| Crystal | Space group | Case | Method | Remark | Engineering strain at the peak of the tensile stress–strain curve [%] |
|---|---|---|---|---|---|
| molybdenum disilicide | P6222 | C40 structure, in tension along [0001], other stresses relaxed | r²SCAN | not checked against measurements; treated as a metal, though r2SCAN gives it a small gap; in r2SCAN an instability sets in before the peak | 27.5 |